{"formula": "a-InGaZnO4", "case": "Zn atom (bonded to 5 O; to 4 O without the defect; 4.00 Å from the defect) at interstitial H (charge -1; as H on metal; nearest metals Zn at 1.8 Å, In at 2.0 Å, Ga at 2.8 Å, Ga at 3.1 Å and In at 3.2 Å)", "xc": "LAK on r2SCAN geometries", "remark": "such values missed their lab check; a learned potential made the glass; usually not the lowest form at this charge", "⁶⁷Zn quadrupolar coupling constant C_Q [MHz]": -22.1}